Computed values

Calculations on Y on La's site next to interstitial H in hexagonal La2O3 [P-3m1] (charge +1) with r2SCAN yield a Bader charge of La (mean over 2 atoms 3.3 Å from the defect's centre) of 2.08 e, a Bader charge of O (one atom 3.4 Å from the defect's centre) of -1.37 e, a Bader charge of La (one atom 3.4 Å from the defect's centre) of 2.10 e, a Bader charge of La (one atom 3.5 Å from the defect's centre) of 2.10 e, a Bader charge of O (one atom 3.5 Å from the defect's centre) of -1.36 e and a Bader charge of La (one atom 3.7 Å from the defect's centre) of 2.09 e.

Calculations on La diffusion via vacancies in NiSi [#62] (Si sublattice, paired with V_Si, lattice parameters b < a < c) with r2SCAN yield a Bader charge of La (at the transition state) of 1.31 e, a magnetic moment of La (at the transition state) of 0 μB, a relaxation volume (at the transition state) of 13.1 Å³, a shortest La-Ni distance (at the transition state) of 2.63 Å and a shortest La-Si distance (at the transition state) of 2.82 Å.

With r2SCAN, we obtain for La_W in a-W39Si23N38 (site average) (remark: a learned potential made the glass) a Bader charge of La of 1.37 e, a Bader volume of La of 18.0 Å³, a magnetic moment of La of 0 μB and a distance from La to its nearest atom of 2.38 Å.

Calculations on La migration by the vacancy mechanism in NbN [P-6m2] (on Nb's site, paired with a vacancy of Nb) with r2SCAN yield a Bader charge of La (at the transition state) of 1.48 e, a magnetic moment of La (at the transition state) of 0 μB, a relaxation volume (at the transition state) of 8.8 Å³, a shortest La-N distance (at the transition state) of 2.33 Å and a shortest La-Nb distance (at the transition state) of 2.93 Å.

Calculations on La on Nb's site in NbSi2 [P6222] with r2SCAN yield a Bader charge of La of 0.96 e, a magnetic moment of La of 0 μB, a relaxation volume of 20.6 Å³, a shortest La-Si distance of 2.76 Å and a shortest La-Nb distance of 3.27 Å.